r2SCAN with spin–orbit coupling predicts that electrons in half-Heusler HfIrBi (F-43m) (remark: The undoped crystal's own electrons and holes change the coefficient by 10 μV/K or more up to 10¹⁹ per cm³ at 300 K, up to 10¹⁹ at 600 K and up to 10¹⁹ at 900 K, and the second set's often at heavier doping and lower temperature too. Those values hang on the gap, and on giving electrons and holes the same relaxation time. HSE06 gives these bands no gap) has a 300 K Seebeck coefficient when doped to 1e+18 carriers per cubic centimeter of -47 μV/K, a 300 K Seebeck coefficient when doped to 1e+19 carriers per cubic centimeter of -86 μV/K and a 300 K Seebeck coefficient when doped to 1e+20 carriers per cubic centimeter of -34 μV/K. r²SCAN gives BaBi2O6 (#162) a volume per atom of 17 Å³ per atom. r2SCAN+rVV10 predicts that HgCdTe2 (#156) has a phonon band center of 92 cm^-1, a Debye temperature from the mean phonon frequency of 177 K, a largest phonon band gap of 0 cm^-1, an energy of zero-point lattice vibrations of 17.1 meV atom⁻¹ and an isochoric specific heat capacity (298 K) of 0.172 J/g·K. r²SCAN gives TlScS2 (#194) a volume per atom of 23 Å³ per atom. r²SCAN predicts that GdO2 (#12) (at T = 600 K) has a frequency ω at which the normalized cumulative κ_L of 100 nm grains reaches 50% of 89 cm^-1 and a frequency ω at which the normalized cumulative κ_L of 100 nm grains reaches 90% of 199 cm^-1. HSE06 with spin–orbit coupling gives Ag5VS4F2 (#38) an intrinsic electron or hole concentration at 600 K of 4.2e+15 cm⁻³ and an intrinsic electron or hole concentration at 900 K of 3e+17 cm⁻³. r2SCAN+U gives Sm2Co(SO4)2(TeO3)2 (#2) (remark: 4f levels left out) an energy above the hull (EAH) of 0.0 meV atom⁻¹, a calculated density of 5.05 g/cm3, a total mag. moment w/o 4f contribution of 3 μB per formula unit and a formation energy with SOC of -2.128 eV/atom. GGA-PBEsol gives B2 EuCd an electrical resistivity along the a axis at 300 K of 17 μΩ cm, a b-axis resistivity at 300 K of 22 μΩ cm and a c-axis resistivity at 300 K of 22 μΩ cm.